[HSE06 on r²SCAN+rVV10 geometries] freestanding HfO₂ membrane with (111) faces and 2 cation layers, derived from the polar oIII polymorph (Pca2_1), polar axis c, with 1 × (F⁻ added on the positive face and O replaced by F on the negative face) per 45 Å² cell (remark: not checked against measurements; the k-mesh can miss a band edge): ionisation energy (polarization's positive face) = 8.41 eV, ionisation energy (polarization's negative face) = 7.73 eV, electron affinity (polarization's positive face) = 2.72 eV, electron affinity (polarization's negative face) = 2.04 eV, calculated band gap (counting any surface states) = 5.69 eV
[one-shot HSE06 on r²SCAN+rVV10 orbitals and geometries] freestanding ZrO₂ membrane with (011) faces and 8 cation layers, derived from the polar oIII polymorph (Pca2_1), polar axis c, with 3 NH3 taken up on each face per 38 Å² cell (remark: not checked against measurements; it may have no barrier to the lower form; some molecules are loosely bound and turn easily; sensitive to the arrangement of H; only metastable; the k-mesh can miss a band edge): ionisation energy (polarization's positive face) = 4.40 eV, ionisation energy (polarization's negative face) = 5.23 eV, electron affinity (polarization's positive face) = 0.75 eV, electron affinity (polarization's negative face) = 1.58 eV, calculated band gap (counting any surface states) = 3.65 eV
[one-shot HSE06 on r²SCAN+rVV10 orbitals and geometries] freestanding Hf₀.₅Zr₀.₅O₂ membrane with (001) faces and 12 cation layers, derived from the polar oIII polymorph (Pca2_1), polar axis c, Hf and Zr in alternate planes, 1×2 cell, with 1 × (O²⁻ added on the positive face and O²⁻ taken off on the negative face) per 53 Å² cell (remark: this method missed its lab check; the k-mesh can miss a band edge): ionisation energy (from the bulk band edge, polarization's positive face) = 8.33 eV, ionisation energy (from the bulk band edge, polarization's negative face) = 8.50 eV